Simulation summary

Q: What does PBEsol give for the band of the antisymmetric C-H stretch of CH3 bonded to Si (2 modes per cell) at the reacting site after the step SiH3CH3(g) → SiH2CH3* + H* (at neighbouring atoms of two dimers in one row (bare Ge and bare Ge)) on clean Si(001)-2×1 (2.4 nm² cell) (remark: not checked against measurements; the product may have lower forms; rough, from few k-points)?
A: The IR band intensity per simulation cell (sum over both field directions parallel to the surface) is 0.4 km/mol.

Q: What does rev-vdW-DF2 give for the band of the umbrella of CH3 bonded to O (2 modes per cell) at the reacting site after the step O-H* + SiPh(OMe)3 → O-SiPh(OMe)2* + MeOH on α-cristobalite SiO2(101) with 4.9 single silanols per nm² (1.6 nm² cell) (remark: not checked against measurements; the product may have lower forms)?
A: The infrared intensity per cell for polarization perpendicular to the surface is 0.9 km/mol.